First-principles data

crystal & system & method & remark & potential energy (relative to the slab at rest and the projectile far away) [eV] \\
\hline
α-quartz SiO$_2$(0001) with 9.7 geminal silanol groups/nm², dosed with 2.8 HF/nm² & one impact of a neutral 50 eV Ar atom, incident along the normal, on a line that passes 1.49 Å from H 2.4 Å above the top and 1.65 Å from O 1.6 Å above the top, slab at 0 K, at the moment of the greatest force on the projectile & r2SCAN & not checked against measurements; one trajectory, not a mean & 17.77 \\
rearranged form of bare β-Si3N4(0001) & one impact of a neutral 50 eV Ar atom, incident at 75° from the normal, on a line that passes 0.98 Å from N at the top and 1.38 Å from Si 0.6 Å below the top, slab at 0 K, at the moment of the greatest force on the projectile & PBEsol on r²SCAN geometries & not checked against measurements; one trajectory, not a mean & 8.06 \\
(100)-oriented Si slab with a 2×1 reconstruction and every dimer atom singly terminated by H & one impact of a neutral 25 eV Ne atom, perpendicular incidence, path 1.92 Å from one Si lying 1.2 Å below the top and 0.14 Å from a second Si lying 2.5 Å below the top, slab temperature 0 K, at the time of largest force on the projectile & RPBE on r²SCAN geometries & not checked against measurements; one trajectory, not a mean & 16.70 \\